Computed values

With LC-ωPBE-D3(BJ)/SMD//B3LYP-D4, we obtain for the aqueous cleavage of the Ta-N bond of TaO(OH)2-NHTaO(OH)2 (a cluster model of the oxidised surface of a nitride of Ta) by H3PO4 (3 further explicit waters, etchant at 1 mol/L, a path on which the metal first binds the new group) (remark: this method missed its lab check; includes the metal's uptake of water; the metal may hold too few waters; forms with a further bridge, which can be much lower, were left out) a Gibbs energy change ΔG for forming the prereaction complex from the separated reactants at 25 °C of -116.3 kJ/mol, a ΔG‡(TS1) vs. separated reactants (Ta–O formation, 25 °C) of -112.9 kJ/mol, a Gibbs energy change at 25 °C from the separated reactants to the first intermediate (bond uncleaved, metal bearing a new group other than water) of -161.9 kJ/mol, a Gibbs free energy of TS2 (Ta–O bond formation) relative to the separated reactants at 25 °C of -134.6 kJ/mol and a relative Gibbs energy ΔG of INT2 (bond uncleaved, incoming non-water group bound to the metal, 25 °C, separated reactants as zero) of -166.2 kJ/mol.
Calculations on TiSi2 (P6222) (C40 structure, in tension along [10-10], other stresses relaxed) with DFT-r2SCAN yield a transverse strain along [-12-10] at 15% tensile strain of -1.4 %.